DFT results

Formula	Space group	Case	Functional	DOS near EF (about ±0.2 eV) [states/eV per atom]	Fermi-surface average of vF [10⁵ m/s]	Energy relative to the unstrained structure [meV atom⁻¹]	Axial stress under uniaxial loading (tensile positive) [GPa]
AuCoNbY	Amm2	-0.75% uniaxial strain parallel to [001]	PBEsol	0.533	3.399	0.196	-0.354